First-principles data

When a surface Hf atom (bonded to 6 O, and to F of the adsorbate; 1.3 Å below the adsorbate-free surface's top heavy atom; one of 2 alike) beside intact adsorbed WF6 on bare monoclinic HfO2(-111) (coverage 0.76 per nm²) is calculated with PBEsol ΔSCF on r2SCAN+rVV10 geometries (remark: its lab check passed, but had no case like this; at best metastable, as a reacted form is lower; less sure for a transition metal in a compound), the XPS chemical shift of Hf 4f7/2 from the substrate component is 0.14 eV.
When a Hf atom (in C5H7HfO2; bonded to 2 O and 5 C, and to O of the surface) of the adsorbed product of the step O-Hf(C5H5)(NMe2)(OH)* + H2O → O-Hf(C5H5)(OH)2* + HNMe2 (earlier: HfCp(NMe2)3 binds at O-H and loses NMe2 as HNMe2, then H2O replaces the grafted group's NMe2 with OH, releasing HNMe2) on α-cristobalite SiO2(101) with 4.9 single silanols per nm² (coverage 0.61 per nm²) is calculated with PBEsol ΔSCF on r2SCAN+rVV10 geometries (remark: not checked against measurements; the product may have lower forms; less sure for a transition metal in a compound), the Hf 4f7/2 core-electron binding energy shift (ΔCEBE) from Hf attached to 3 N and 5 C in gaseous (C5H5)Hf[N(CH3)2]3 is 1.90 eV.